Computed values

[r2SCAN] FeGa12Sc4 [Im-3m, No. 229]: permittivity at 633 nm (ε1) = -3.6, permittivity at 633 nm (ε2) = 23
[r2SCAN] BaGe2YZn2 [P63/mmc, No. 194]: permittivity at 633 nm (ε1) = -0.09, permittivity at 633 nm (ε2) = 19
[r2SCAN+rVV10] Ag2Ba3Sb4Zn2 [P-3m1, No. 164]: permittivity at 633 nm (ε1) = 17, permittivity at 633 nm (ε2) = 19
[r2SCAN] IrMgRuSi [F-43m, No. 216]: permittivity at 633 nm (ε1) = 5.1, permittivity at 633 nm (ε2) = 6.6
[r2SCAN] Mo2V4W5 [C2/m, No. 12]: permittivity at 633 nm (ε1) = -1.3, permittivity at 633 nm (ε2) = 25
[r2SCAN] AgGa6Sn [P-1, No. 2]: permittivity at 633 nm (ε1) = -29, permittivity at 633 nm (ε2) = 31
[r2SCAN] Ag3Ba2Sr [P4/mmm, No. 123]: permittivity at 633 nm (ε1) = 3.2, permittivity at 633 nm (ε2) = 6.8
[r2SCAN] Co2MoZn [P4/mmm, No. 123]: permittivity at 633 nm (ε1) = 4.7, permittivity at 633 nm (ε2) = 30
[r2SCAN] InRhSm [P-62m, No. 189]: permittivity at 633 nm (ε1) = 2.5, permittivity at 633 nm (ε2) = 16
[r2SCAN] CIn2Y6 [Fm-3m, No. 225]: permittivity at 633 nm (ε1) = -0.99, permittivity at 633 nm (ε2) = 17
[r2SCAN] GaMoRu2 [P4/mmm, No. 123]: permittivity at 633 nm (ε1) = 7.8, permittivity at 633 nm (ε2) = 30
[r2SCAN] SrRh3B2 [P6/mmm]: permittivity at 633 nm (ε1) = -0.91, permittivity at 633 nm (ε2) = 18
[r2SCAN] Ag6GeMg [P4/mmm, No. 123]: permittivity at 633 nm (ε1) = -20, permittivity at 633 nm (ε2) = 11
[r2SCAN+rVV10] Ba2PdCu [R3m]: permittivity at 633 nm (ε1) = -0.92, permittivity at 633 nm (ε2) = 9.7
[r2SCAN] Ca6Ge2NO [Fm-3m, No. 225]: permittivity at 633 nm (ε1) = 7.3, permittivity at 633 nm (ε2) = 1.6
[r2SCAN] Co2Ir2Ru [P-3m1, No. 164]: permittivity at 633 nm (ε1) = -21, permittivity at 633 nm (ε2) = 39
[r2SCAN] BaMg4Zn [Pmma]: permittivity at 633 nm (ε1) = -13, permittivity at 633 nm (ε2) = 23
[r2SCAN] BaGa2IrRh [I-4m2, No. 119]: permittivity at 633 nm (ε1) = -2.1, permittivity at 633 nm (ε2) = 19
[r2SCAN] CuNiZn2 [P4/mmm, No. 123]: permittivity at 633 nm (ε1) = 0.15, permittivity at 633 nm (ε2) = 13
[r2SCAN+rVV10] RaLaBr4 [C2/c]: permittivity at 633 nm (ε1) = 2.5, permittivity at 633 nm (ε2) = 2.0
[r2SCAN] NiGeTe [Pmn21]: permittivity at 633 nm (ε1) = 5.1, permittivity at 633 nm (ε2) = 34
[r2SCAN] Co2ScZr [Fm-3m, No. 225]: permittivity at 633 nm (ε1) = 11, permittivity at 633 nm (ε2) = 16
[r2SCAN] Ag5Ca2Zn [Cmcm, No. 63]: permittivity at 633 nm (ε1) = -17, permittivity at 633 nm (ε2) = 10
[r2SCAN] Ba3O9Sb2Sc [P-3m1, No. 164]: permittivity at 633 nm (ε1) = 3.8, permittivity at 633 nm (ε2) = 1.7